Calculated properties

| Formula | Symmetry | System | Method | Remark | Result |
|---|---|---|---|---|---|
| quartz (silicon(IV) oxide) | No. 154 | H–F defect pair (H_i–F_i), N↑ − N↓ equivalent to 1 μB at q = +1 and 0 μB at q = 0, higher-lying local minimum at q = 0 | DD-r²SCAN | such barriers missed their lab check, and real ones can be far lower | Eb (Marcus), hole capture, q = 0 0.00 eV |
| In2O3 (Ia-3) at a substitutional Ta doping level of 1.9×10²¹/cm³ (6.25% of In positions) | - | ordered neutral dopants, site CN = 6 (O neighbors), undoped-host lattice (r2SCAN), site sym. 2, w/o SOC | HSE06 on r²SCAN geometries | not checked against measurements; another form is close in energy, and other methods may prefer it | dopant-induced energy shift of the lowest-lying state split from the valence-band edge -0.229 eV; VBM spectral weight (lowest split component) 51 %; doping-induced shift of the second-lowest sublevel of the split valence band edge -0.100 eV; spectral weight w of the second-lowest-lying state split from the VB edge 28 % |
| a-HfO2/a-InGaZn4O7 stack | - | Hf atom (bonded to 8 O at 2.03 to 2.75 Å; 3.7 Å into the amorphous HfO2 from the interface) in a stack | PBEsol ΔSCF on HSE06 geometries | atoms' shifts narrowly missed their lab check; one small model of the interface; the frozen core made Hf's shifts 21% too large in test molecules | Hf 4f core-level shift with respect to the mean binding energy in the a-HfO2 interior 0.31 eV; initial-state contribution to the Hf 4f core-level shift relative to the mean line inside the amorphous HfO2 0.35 eV; electronic relaxation contribution to the Hf 4f BE shift from the average over interior hafnium atoms of the amorphous HfO2 -0.04 eV |
| a-SiOₓ (x = 1.5, Si44O66 model) | - | reaction Si-O + HF → Si-F + H-O of one molecule with one Si-O bond, single typical site: bond length 1.64 Å, Si under attack with 4 O neighbors, departing O with 2 Si neighbors and a bond angle of 124° | r²SCAN+rVV10 | the glass is a bond-switching model; the highest of 2 saddles | zero-point energy (ZPE) contribution to the transition state energy, referenced to the isolated molecule and the empty glass -0.02 eV |
| dication [Sc(OH)(H2O)5]²⁺ in water | - | octahedral, S = 0 | ωB97M-V/SMD//B3LYP-D4 with no outer waters | - | IAO charge on Sc 1.42 e; IAO charge per coordinated H2O (avg.) 0.20 e; IAO fragment charge of the hydroxido ligand -0.40 e; IAO partial charge of the most positively charged hydrogen atom 0.446 e |
| isolated Cu adatom on Ru(0001) with 25% Ir in the top layer | - | - | r²SCAN+rVV10 | not checked against measurements; the added element's arrangement is assumed | ΔE_hop, easy direction 0.165 eV |
| intermediate in the aqueous cleavage of the Si-O bond of Si(CH3)3-OSi(OH)3 (a cluster model of a silylated oxide or low-k film) by H2O2 (keeping its O-O bond) | - | 3 further explicit waters, etchant at 1 mol/L, associative path; at this point: adduct | ωB97M-V/SMD//B3LYP-D4 | - | WBI of the Si–O bond to the leaving group 0.42; intrinsic atomic orbital partial charge on the central silicon atom 1.50 e; IAO atomic charge on the departing O atom -1.02 e |
| reactant-complex minimum on the gas-phase potential energy surface for the oxidative addition Ni(PF3)3 + SiH2Cl2 → NiH(SiHCl2)(PF3)3 | - | spin-zero state | PBE0-D3(BJ)//ωB97X-D3(BJ) (ωB97X-V for some structures) | not checked against measurements | relative enthalpy at 298 K (vs. separated reactants) -47.5 kJ/mol |
| amorphous InGaZnO4 (cooled at 3 K/ps) | - | O atom (bonded to 1 In and 2 Ga; 2.55 Å from the defect) at an O vacancy holding two H (charge 0; as two H on metals; the missing O was bonded to 2 In, 1 Ga and 1 Zn; nearest metals Ga at 1.7 Å, Zn at 2.0 Å, In at 2.2 Å, In at 2.6 Å and Zn at 3.3 Å) | LAK on r²SCAN geometries | such values missed their lab check; a learned potential made the glass | ¹⁷O quadrupolar coupling constant C_Q 4.19 MHz |
| monoclinic gallia | - | O–Al defect pair (O_i–Al_Ga), charge +1, spin 1/2, on the Ga site with 6 O at a mean 2.00 Å, about C1 symmetry, nucleus: Ga with 6 O at 1.91 to 2.09 Å, 2.91 Å from the atom with the most spin | hybrid DFT (HSE06) | the isotropic part lacks core polarization | gallium-69 contact hyperfine constant -19.8 MHz; ⁶⁹Ga anisotropic hyperfine parameter b (A∥ = a + 2b) -0.12 MHz |
| H interstitial in an amorphous In-Zn mixed oxide (In:Zn = 1:2 by moles of metal) | - | charge state q = -1, hydrogen forming 1.67 and 1.96 Å bonds to Zn and a bond of 1.96 Å to In, with its nearest O at 2.34 Å | DFT (r2SCAN) | a learned potential made the glass; this method's wavenumbers just missed their lab check | highest harmonic wavenumber of H 1477 cm⁻¹; QTAIM charge of H -0.44 e |
| gaseous Mo(CO)2(NH3) | - | name: amminedicarbonylmolybdenum | ωB97M-V//ωB97X-D3(BJ) | - | Mo 5s component of the MO hosting the attached electron after geometry relaxation of the anion 49 %; C 2s component of the MO hosting the attached electron after geometry relaxation of the anion 6 %; portion of the geometry-optimised anion's extra-electron orbital falling outside the shells occupied in the free atoms 35 %; r_rms of the extra electron's orbital in the relaxed anion 3.1 Å |